Computed values

| Crystal | Symmetry | System | Theory | Surface formation energy with respect to the bulk and H2 molecules [J/m²] |
|---|---|---|---|---|
| SiGe | Cm | (010) surface, 5.9 Å film, hydrogen-capped | DFT (PBEsol) | 0.265 |
| 2H-SiC | P63mc | (10-10) surface, 13.4 Å film, hydrogen-capped | DFT (LDA) | -0.271 |
| 4H-Ge | - | (0001) facet, hydrogen-terminated film, 6.7 Å thick | DFT (PBE) | 0.247 |